Simulation summary

We ran rev-vdW-DF2 on the reaction NH2* + O* → NH* + OH* on the Mo(110) surface (remark: not checked against measurements) and found that its surface reaction energy ΔE, each adsorbate in its own cell is 0.20 eV. We ran r²SCAN ΔSCF on r²SCAN+rVV10 geometries on a surface Al atom (bonded to 3 O, and to F of the adsorbate; 0.3 Å above the adsorbate-free surface's top heavy atom) beside intact adsorbed SiF4 on clean α-Al2O3(0001) surface (coverage 0.73 × 10¹⁴ cm⁻²) (remark: its lab check passed, but had no case like this; partly dissociated, with a bond stretched by over 18%; its calibration, in a metal, may not carry over; a bond of the surface opens) and found that its Al 2p3/2 core ionization energy (relative to the vacuum level of the surface with no adsorbate, calibrated using one experimental peak) is 79.02 eV. We ran B2GP-PLYP-D3(BJ)//ωB97X-D3(BJ) on the gas-phase dissociative electron attachment e⁻ + GeCl3(Me-amd) → GeCl2(Me-amd) + Cl⁻ (Me-amd: N,N'-dimethylacetamidinato) (remark: not checked against measurements) and found that its thermodynamic threshold energy at 0 K is 0.26 eV. We ran ωB97M-V//ωB97X-D3(BJ) on the gas-phase dissociative ionization e⁻ + PbH3 → PbH2 + H⁺ + 2 e⁻ (remark: not checked against measurements) and found that its thermodynamic threshold energy at 0 K is 14.82 eV. We ran RPBE//r²SCAN+rVV10 on the ligand transfer F* + Al(CH3)3 → CH3* + AlF(CH3)2, which hands CH3 to a top Ga atom (originally bonded to 3 F and 2 O; already with 1 CH3 in place of as many F) on surface-fluorinated β-Ga2O3(010), 11.6 F nm⁻² (1.37 nm² supercell) (remark: not checked against measurements; the surface is metastable, as it has a lower form) and found that its reaction energy from the separated reactants to the separated products is -0.21 eV and its ΔE (separated reactants → separated products, most stable surface structure found) is -0.42 eV. We ran rev-vdW-DF2 on atomic O adsorbed on Mo/N-terminated β-Mo2N(001) and found that its shortest interfacial O–Mo bond, adsorbate O to surface Mo is 1.99 Å. We ran DD-RSH-CAM on a Ge atom occupying an In lattice site (Ge_In) in bixbyite indium oxide (site 8a, first coordination shell 6 × O, average site–O distance 2.18 Å) (remark: a further charge may be stable; this method missed its lab check) and found that its most positive stable charge state is 1 e and its lowest thermodynamically stable charge state is 0.00 e. We ran DFT (LDA) on wurtzite-structure GaN with 16.7% of its cation sites occupied by B ((0001)-oriented film at +2% epitaxial strain, biaxial, one Ga40B8N48 special quasirandom structure, uniform switching through the hexagonal layered (h-BN-type) phase) (remark: not checked against measurements) and found that its ΔEsw (switching barrier) is 393.3 meV per formula unit and its ΔE between final and initial polarization states, E_final − E_initial, with dopants kept on their original sites is 1.6 meV per formula unit. We ran DFT-r2SCAN on a Zn atom (bonded to 4 O; 3.64 Å from the defect) at an O vacancy holding one H (charge -1; as H on metal; the missing O was bonded to 2 In and 2 Zn; nearest metals In at 1.6 Å, In at 1.9 Å, In at 2.5 Å, Zn at 2.5 Å and Zn at 2.8 Å) in amorphous multicomponent oxide with In, Ga and Zn cations in a mole ratio of 5:1:6 (remark: not checked against measurements; a learned potential made the glass; it may ionize in a larger cell; metals trap two of the electrons, and in HSE06 such forms are almost never as stable as charge +1; includes a lasting rearrangement of the glass; without the cell's charged background, about 0.2 eV higher per unit of positive charge; with the core hole its sign may differ) and found that its initial-state chemical shift of the Zn 1s binding energy from its mean in the defect-free film is 0.13 eV and its initial-state ΔBE(Zn 1s) vs. the same atom without the defect is 0.13 eV. We ran r²SCAN-D4//ωB97X-D3(BJ) on the ionizing collision of an electron with a free TiCl4(OH2) molecule producing TiCl3(OH2) + Cl⁺ + 2e (remark: not checked against measurements) and found that its thermodynamic threshold energy at 0 K is 16.69 eV. When the reaction Si-H* + MoOCl4 → Si-Cl* + MoHOCl3 on α-cristobalite SiO2(101) surface with 4.9 Si-H groups per nm² (surface cell area 1.63 nm²) is calculated with ωB97M-V//r²SCAN+rVV10 (remark: r2SCAN+rVV10 missed its lab check on barriers), the reaction barrier from the adsorbed state is 1.17 eV and the transition-state energy referenced to the reactants at infinite separation is 0.61 eV. When an O atom (bonded to 4 Zn; 2.96 Å from the defect) at an O vacancy holding two H (charge 0; as two H on metals; the missing O was bonded to 1 In and 3 Zn; nearest metals Zn at 2.0 Å, Zn at 2.1 Å, In at 2.4 Å, Zn at 2.6 Å and Zn at 2.6 Å) in amorphous In-Zn-O with In:Zn = 1:5 is calculated with DFT-r2SCAN (remark: not checked against measurements; a learned potential made the glass; with the core hole its sign may differ), the initial-state chemical shift of the O 1s binding energy from its mean in the defect-free film is -0.17 eV and the initial-state ΔBE(O 1s) vs. the same atom without the defect is 0.09 eV. When Ge-doped polar orthorhombic Hf0.5Zr0.5O2 (Pca2₁) with Ge on 6.25% of cation sites ((001) epitaxial film, biaxial strain of -2%, alloy modelled by one Hf15Zr15Ge2O64 SQS, spatially uniform switching where the spacer layers turn polar and the polar layers turn into spacers) is calculated with DFT-r2SCAN (remark: the same calculation in r2SCAN+rVV10 missed its lab check; real films switch at far lower fields), the forward intrinsic coercive field (maximum-slope estimate from the switching path) is 11.1 MV/cm and the backward-switching intrinsic Ec, from the steepest gradient of the energy–polarization path is 10.8 MV/cm. When wurtzite-structure AlN with 4.17% of its cation sites occupied by B ((0001)-oriented film at -2% epitaxial strain, biaxial, one Al46B2N48 special quasirandom structure, uniform switching through the hexagonal layered (h-BN-type) phase) is calculated with HSE06 on r²SCAN+rVV10 geometries, the computed energy gap (at the transition state) is 5.05 eV. When WOCl4/hydroxylated m-ZrO2(-111), bridging OH density 4.5 nm⁻² (adsorbed without dissociation, 0.75/nm²) is calculated with r²SCAN+rVV10 (remark: not checked against measurements; a bond of the surface opens), the adsorption energy (negative if bound) is -2.58 eV. When the gas-phase dissociative ionization e⁻ + HfF4(NMe3) → HfF3(NMe3)⁺ + F + 2 e⁻ is calculated with ωB97M-V//ωB97X-D3(BJ) (remark: not checked against measurements), the thermodynamic threshold energy at 0 K is 12.38 eV. We ran binary-encounter-Bethe (BEB) theory on Hartree-Fock orbitals with an ωB97M-V threshold on gaseous Si(NMe2)3 (name: tris(dimethylamido)silicon) (remark: not checked against measurements) and found that its maximum total ionisation cross section by electron impact is 26.3 Å² and its peak position of the electron-impact ionization cross section is 74 eV. We ran transition-state theory on r²SCAN+rVV10 on the reaction Hf(NEtMe)4 → Hf(NEtMe)3* + NEtMe* (Hf(NEtMe)4 = tetrakis(ethylmethylamido)hafnium) at a full inhibitor layer of ethanol (bound by EtOH → C2H5O* + ½ H2; 5.7 per nm²), less one molecule per cell, on clean (0001) surface of ruthenium (at a gas pressure of 10 Pa, in a 1.57 nm² simulation cell) (remark: not checked against measurements; from a constrained structure, not a true saddle; the inhibitors move aside, over an unknown barrier; with estimated vibrations) and found that its log10(ν / s⁻¹) of the reaction out of the adsorbed state at 250 °C is 9.7 and its lg(k/s⁻¹) for the reaction starting from the adsorbed state, 250 °C is 2.1. We ran DFT-PBEsol on the asymmetric 40.5° grain boundary (5 -14 3)/(-5 -13 6) (Σ23) in CsCl-type ScAl (remark: not checked against measurements; may depend on the cell's size) and found that its grain-boundary energy γGB is 0.77 J m⁻². We ran PBEsol with spin-orbit coupling on monolayer NbOBr2 in the NbOI2 structure (after relaxation of an initially polar structure) (remark: not checked against measurements) and found that its computed energy gap is 0.80 eV. We ran PBEsol (partly with r²SCAN force constants) + T-matrix and Boltzmann transport on a Sb atom occupying a Si lattice site (Sb_Si) in 4H-silicon carbide (4H structure, h site of the Si sublattice, defect charge +1, 1 × 10^20 defects per cm³, scattering by free carriers omitted, mean over directions) (remark: the same calculation in r2SCAN missed its lab check on dopants that give free carriers; the defect's scattering is probably a little low; from a small supercell, whose images affect the defect strongly) and found that its lattice thermal conductivity at 300 K with a boundary scattering length of 20 nm is 25.2 W m⁻¹ K⁻¹, its lattice thermal conductivity at 300 K with a boundary scattering length of 100 nm is 53.0 W m⁻¹ K⁻¹ and its lattice thermal conductivity at 300 K with a boundary scattering length of 1000 nm is 85.0 W m⁻¹ K⁻¹. When the gas-phase dissociation WO2(NMe2)2 → WO2(NMe2) + NMe2 is calculated with ωB97M-V//ωB97X-D3(BJ) (remark: not checked against measurements), the bond dissociation energy at 0 K is 3.78 eV. When gaseous WMe6 (name: hexamethyltungsten) is calculated with binary-encounter-Bethe (BEB) theory on Hartree-Fock orbitals with an ωB97M-V threshold (remark: not checked against measurements; Hartree-Fock's electronic state may differ from DFT's), the total ionisation cross section σ_ion for 10 eV electrons is 0.216 Å², the total ionisation cross section σ_ion for 12 eV electrons is 0.867 Å², the total ionisation cross section σ_ion for 15 eV electrons is 2.90 Å², the total ionisation cross section σ_ion for 20 eV electrons is 8.47 Å², the total ionisation cross section σ_ion for 30 eV electrons is 16.1 Å² and the total ionisation cross section σ_ion for 50 eV electrons is 22.2 Å². When gaseous GaF2(OH) (name: difluoro(hydroxo)gallium) is calculated with ωB97X-D3(BJ), the q_Hirshfeld(Ga) is 0.78 e, the Hirshfeld charge on each F atom is -0.29 e and the hydroxo ligand Hirshfeld charge q(OH) is -0.19 e. We ran DFT-r2SCAN on an O atom (bonded to 1 In and 3 Ga; to 3 Ga without the defect; 3.47 Å from the defect) at an O vacancy (charge +2; the missing O was bonded to 1 Ga and 2 Zn; nearest metals Zn at 2.6 Å, Zn at 2.8 Å, Zn at 2.9 Å, Ga at 2.9 Å and Ga at 3.5 Å) in amorphous InGaZnO4 (remark: not checked against measurements; a learned potential made the glass; without the cell's charged background, about 0.2 eV higher per unit of positive charge; with the core hole its sign may differ) and found that its initial-state chemical shift of the O 1s binding energy from its mean in the defect-free film is 0.65 eV and its initial-state ΔBE(O 1s) vs. the same atom without the defect is 0.20 eV. When the band of the rock of NH2 bonded to Si (mixed with the bend of NH bonded to two Si; 7 modes per cell) at the reacting site before the step N-MoF5* + N2H4 → N-MoF4(NHNH2)* + HF (earlier: MoF6 binds at N-H and loses F as HF; one surface proton had also moved) on β-Si3N4(0001) with 6.0 NH2/nm² and 6.0 NH/nm² (1.5 nm² surface cell) is calculated with rev-vdW-DF2 (remark: not checked against measurements; less sure, as it couples to atoms that were held), the infrared intensity I⊥ (per cell, field perpendicular to the surface plane) is 6.9 km/mol. We ran r²SCAN+rVV10 on the reaction SiCl2(g) → SiCl2* (addition to dangling bonds; the Si atom bridges the two sites) at two neighbouring rebonded atoms at a step's foot (bare Si and bare Si) on otherwise H-terminated Si(001)-(2×1) with rebonded SB steps (4.73 nm² supercell) (remark: one of the step's bonds has already formed) and found that its zero-point energy correction to the adsorption energy before reaction is 0.04 eV. When the reaction Co(CH3N(CH2)CH2CH2N(CH3)CH3)Cl2* → CoCl2* + CH3N(CH2)CH2CH2N(CH3)CH3* on Si-terminated CoSi2(111) is calculated with r²SCAN+rVV10//rev-vdW-DF2 (remark: the same calculation in rev-vdW-DF2 missed its lab check; the saddle has no imaginary mode on a rigid slab; the saddle is mainly another motion than the bond's breaking; the top lies below the separated reactants or products), the intrinsic activation energy of the surface step, from the adsorbed reactant is -0.01 eV. When an O vacancy in a stack of monoclinic ZrO2(010) between TiN(001) electrodes with 5.5 more O per nm² (4.4 Å from the electrode's outer plane at interface 1, in the monoclinic ZrO2, at a site bonded to 4 Zr, 9.2×10¹³ per cm²) is calculated with DFT-HSE06 (remark: one site in one model; only metastable here; only its sign was checked against measurements), the change in the barrier to electrons at the gate electrode (positive when the effective work function goes up) is -0.01 eV. When the vacancy-mediated La self-diffusion jump in LaSi2 (lanthanum disilicide) [I4_1/amd] (d = 4.07 Å, Δ(x, y, z) = (0, -0.5, 0.25) in fractional coordinates) is calculated with RPBE + a wind-force scattering model (remark: the same calculation in r2SCAN missed its lab check; may not be converged; its sign is often wrong in transition metals), the wind effective charge–resistivity product K for current along the hop direction (negative if the atom is pushed with the electrons) is -124 micro-ohm cm. We ran harmonic transition-state theory on r²SCAN+rVV10//rev-vdW-DF2 on the decomposition of surface-bound CHCHCCHC to surface-bound CCHCCHC and hydrogen adatom on Rh(111) (remark: the same calculation in rev-vdW-DF2 missed its lab check on barriers; the slab's lower magnetic state isn't used) and found that its log10(kf/s⁻¹) at 200 °C is 6.3, its log10(kf/s⁻¹) at 300 °C is 7.5, its log10(kf/s⁻¹) at 400 °C is 8.4 and its log10 kb (s⁻¹ per site, unit coverages) at 300 °C is 8.7. When an O atom (neighbours Ga at 1.88 Å (which has 5 O), Zn at 1.93 Å (4 O), In at 2.06 Å (5 O)) in amorphous multicomponent oxide with In, Ga and Zn cations in a mole ratio of 1:1:4 (pristine structure from quench run 1, 1 eV line broadening, absolute energy scale set by the measured peak of ZnO) is calculated with r²SCAN with a full core hole (remark: such values missed their lab check; a learned potential made the glass), the position of the 5th of 5 absorption peaks at the O K edge is 540.8 eV.